{"compound": "hexagonal Zn₂FeScO₅", "space_group": "P6₃/mmc, No. 194", "method": "r2SCAN+U", "formation enthalpy [eV atom⁻¹]": -2.31}
{"compound": "rhombohedral SbSiTe₃", "space_group": "R3̄, No. 148", "method": "r2SCAN+rVV10", "formation enthalpy [eV atom⁻¹]": -0.14}
{"compound": "monoclinic Os₂ReS₄Cl₃", "space_group": "Cm, No. 8", "method": "PBE", "formation enthalpy [eV atom⁻¹]": -0.54}
{"compound": "KNiCrF6", "space_group": "Imma", "method": "r2SCAN+U", "formation enthalpy [eV atom⁻¹]": -2.83}
{"compound": "CsPb2I4Cl", "space_group": "I4/mcm", "method": "r2SCAN+rVV10", "formation enthalpy [eV atom⁻¹]": -1.14}
{"compound": "cubic Tm₆AuSiN₂", "space_group": "Fm3̄m, No. 225", "method": "r2SCAN", "formation enthalpy [eV atom⁻¹]": -1.21}
{"compound": "Eu2PCl", "space_group": "R-3m", "method": "r2SCAN", "formation enthalpy [eV atom⁻¹]": -1.95}
{"compound": "3R-ZnIn₂S₄", "method": "r2SCANh", "formation enthalpy [eV atom⁻¹]": -0.79}
{"compound": "tetragonal Fe₂Co₄AlSi", "space_group": "P4/mmm, No. 123", "method": "r2SCAN", "formation enthalpy [eV atom⁻¹]": -0.42}
{"compound": "tetragonal Mn₇O₄F₆", "space_group": "I4̄m2, No. 119", "method": "r2SCAN+U", "formation enthalpy [eV atom⁻¹]": -2.43}
{"compound": "GdMg3", "space_group": "Fm-3m", "method": "PBE", "formation enthalpy [eV atom⁻¹]": -0.10}
{"compound": "trigonal AlAsO₃", "space_group": "P3̄1c, No. 163", "method": "r2SCAN+D4", "formation enthalpy [eV atom⁻¹]": -2.33}
{"compound": "rhombohedral LuInN₂", "space_group": "R3̄m, No. 166", "method": "HSEsol", "formation enthalpy [eV atom⁻¹]": -0.92}
{"compound": "hexagonal Cs₂CuInCl₆", "space_group": "P6̄m2, No. 187", "method": "r2SCAN+rVV10", "formation enthalpy [eV atom⁻¹]": -1.69}
{"compound": "triclinic LiFe₂TiO₆", "space_group": "P1, No. 1", "method": "r2SCAN+U", "formation enthalpy [eV atom⁻¹]": -2.14}
{"compound": "rhombohedral Pa₂Au", "space_group": "R3̄m, No. 166", "method": "PBE", "formation enthalpy [eV atom⁻¹]": -0.09}